a single Sb adatom at a B step (with a triangular microfacet) of Pt(111) / transition-state theory on RPBE with PBEsol's prefactor (remark: the same calculation in r2SCAN+rVV10 missed its lab check on barriers; the program warned about an electronic state; the prefactor is assumed, and may be tenfold off) / single-path rate of adatom descent at the step via atomic exchange at 25 °C: 130 s⁻¹ / single-path rate of adatom descent at the step via atomic exchange at 100 °C: 15000 s⁻¹ / single-path rate of adatom descent at the step via atomic exchange at 250 °C: 3.5e+06 s⁻¹ / single-path rate of adatom descent at the step via atomic exchange at 400 °C: 7e+07 s⁻¹